Calculated properties

hybrid DFT (HSE06) predicts that Si on Hf's site next to interstitial N in monoclinic HfO2 (P21/c) has a M_tot (q = +5) of 0 μ_B, a M_tot (q = +3) of 0 μ_B, a M_tot (q = +2) of 1 μ_B, a M_tot (q = +1) of 0 μ_B and a M_tot (q = -1) of 0 μ_B.